Calculated properties

* Mo(CO)₃* → Mo(CO)₂* + CO* on Mo(110): r²SCAN+rVV10//rev-vdW-DF2 (remark: this method puts whole depositions too far uphill) Δ$_{r}$E for separately adsorbed species 0.37 eV
* clean (111) facet of Pt, reaction MoCl5 → MoCl4* + Cl* at a full inhibitor layer of 3-hexyne (bound by hexyne → C6H9* + ½ H2; 3.0 per nm²), A = 1.67 nm², P = 10 Pa: transition-state theory on optB88-vdW//r²SCAN+rVV10 (remark: not checked against measurements; a surface atom is drawn up, over an unknown barrier; an unconfirmed saddle; each molecule is taken to wait as the bound ion; with estimated vibrations) log10 of the backward rate constant (s⁻¹) at 400 °C 9.7
* non-crystalline In-Zn oxide of metal composition In:Zn = 1:1, O atom (bonded to 3 In and 1 Zn; 3.68 Å from the defect) at interstitial H (charge -1; as a hydroxyl; nearest metals In at 2.6 Å, In at 2.6 Å, Zn at 2.7 Å, In at 2.7 Å and Zn at 2.7 Å): r2SCAN (remark: not checked against measurements; a learned potential made the glass; the structure isn't a minimum in HSE06; it may ionize in a larger cell; metals trap two of the electrons, and in HSE06 such forms are almost never as stable as charge +1; includes a lasting rearrangement of the glass; without the cell's charged background, about 0.2 eV higher per unit of positive charge; with the core hole its sign may differ) O 1s binding energy shift in the initial-state approximation, relative to the O mean in the pristine film -0.06 eV, O 1s BE shift (initial state only, same atom, defective minus pristine) 0.01 eV
* a-InGaZnO$_{4}$ (low density, 5.24 g/cc), In atom (bonded to 6 O; 3.02 Å from the defect) at an O vacancy holding two H (charge +2; as one H on metal and a hydroxyl; the missing O was bonded to 2 Ga and 1 Zn; nearest metals Ga at 1.9 Å, Ga at 1.9 Å, Zn at 2.6 Å, In at 3.6 Å and Ga at 3.8 Å): r2SCAN (remark: such values missed their lab check, which had only other elements; a learned potential made the glass) ¹¹⁵In NMR quadrupolar coupling parameter C_Q -283 MHz, electric field gradient asymmetry parameter 0.62
* rearranged hydroxyl-terminated (OH) hexagonal La$_{2}$O$_{3}$(0001) slab after HF adsorption at 6.7 molecules nm⁻², removal of one surface atom as LaF3(g), surface unit cell of 1.20 nm²: r²SCAN+rVV10 (remark: not checked against measurements; a rebuilt layer, which a real surface needn't reach; an upper bound) minimum removal energy over the sites sampled, any ligands coming from the surface 6.04 eV
* splitting of the silicon–hydrogen bond of SiH(SiH$_{3}$)$_{2}$–H (a cluster mimicking silicon) by HCl dissolved in water, 1 M pre-complexed etchant, +3 explicit H2O, direct reaction, no adduct formed: PBE0-D3(BJ)/SMD//B3LYP-D4 (remark: this method missed its lab check; the change with temperature is unreliable) per-bond log10 TST rate (rate in s⁻¹) for 1 M preassociated etchant at T = 80 °C -3.3
* SiH$_{2}$I$_{2}$ adsorbate on non-crystalline SiO$_{2}$ with an areal density of 4.1 Si-CH$_{3}$ groups per nm², non-dissociative adsorption, θ = 0.69 nm⁻²: HSE06-D3//r²SCAN+rVV10 (remark: not checked against measurements; one small patch, and a learned potential made the glass) adsorption energy, defined as E(adsorbate/surface) − E(surface) − E(free adsorbate) -0.75 eV
* amorphous HfO$_{2}$ with 6.7 OH groups/nm², surface O atom (bonded to 2 Hf, and to O of the adsorbate; 2.2 Å below the adsorbate-free surface's top heavy atom) beside adsorbed atomic O, coverage = 0.84/nm2: r²SCAN+rVV10 (remark: one small patch, and a learned potential made the glass; a bond of the surface opens) minimum O–Hf bond length 2.19 angstrom, O-Hf bond length (max) 2.22 angstrom, O–O bond length to the adsorbate 1.47 angstrom